Compound	Symmetry	Theory	PDOS(E_F) of titanium 3d orbitals per eV per atom of Ti	PDOS(E_F) of tungsten 5d orbitals per eV per atom of W	PDOS(E_F) of chromium 3d orbitals per eV per atom of Cr	PDOS(E_F) of manganese 3d orbitals per eV per atom of Mn
CrMnTiW	F-43m	r2SCAN meta-GGA	0.44	0.19	0.80	0.50